crystal & symmetry & system & theory & result \\
\hline
ordered LiNbSe$_{1.5}$S$_{0.5}$ & P3m1 & - & WC & effective mass of electrons 0.50 m0 \\
Se6 Sn7 Te1 & C2/m & - & r²SCAN & V/N 28.0 Å^3/atom \\
Ba2PtCuSb2 & P-6m2 & -1.5% biaxial strain in the (0001) plane & PBEsol & density of states within about 0.2 eV of the Fermi energy 0.388 states/eV per atom; strain energy 6.821 meV atom⁻¹; mean biaxial stress (tension positive) -2.588 GPa \\
Br12 Cs4 Pb3 Sn1 & I4/m & - & r²SCAN & V/N 40.4 Å^3/atom \\